Computed values

| compound | space group | case | theory | remark | result |
|---|---|---|---|---|---|
| bare Si(001) slab with the (2×1) reconstruction | - | band of the P-H stretch of PH2 bonded to Si (2 modes per cell) at the reacting site after the step PH3(g) → PH2* + H* (at the two atoms of one dimer (bare Si and bare Si)), 2.4 nm² cell | r²SCAN+rVV10 | the product may have lower forms | minimum harmonic wavenumber among the band's modes 2336 cm-1; upper end of the band's harmonic frequency range 2356 cm-1 |
| amorphous multicomponent oxide with In, Ga and Zn cations in a mole ratio of 1:1:4 | - | O atom (bonded to 1 In and 3 Zn; 3.90 Å from the defect) at interstitial H (charge -1; as H on metal; nearest metals In at 1.8 Å, In at 2.0 Å, Zn at 3.0 Å, Zn at 3.0 Å and Zn at 3.2 Å) | r²SCAN | not checked against measurements; a learned potential made the glass; usually not the lowest form at this charge; includes a lasting rearrangement of the glass; without the cell's charged background, about 0.2 eV higher per unit of positive charge; with the core hole its sign may differ | initial-state chemical shift of the O 1s binding energy from its mean in the defect-free film 0.05 eV; O 1s binding energy shift in the initial-state approximation, relative to the same atom without the defect 0.07 eV |
| InGaZnO4 | P2/m | Zn on Ga's site, Ga and Zn ordered in rows, charge +1, spin 1, about Cs symmetry, nucleus: In with 6 O at 2.14 to 2.24 Å, 3.28 Å from the atom with the most spin, mean of 2 alike | PBEsol on HSE06 geometries | - | NQCC of ¹¹⁵In 147 MHz; Voronoi atomic spin population ρ -0.001 electrons |
| HCl/β-Ga<sub>2</sub>O<sub>3</sub>(010) (reconstructed, initially bare, HCl coverage 0.7 nm⁻²) | - | 1.37 nm² cell | r²SCAN+rVV10 | a rebuilt layer, which a real surface needn't reach; from a provisional projection | mean H-O ICOHP for added H bonded to 1 O -8.96 eV; ICOBI_avg (H–O) for added H with 1 H–O bonds 0.69 |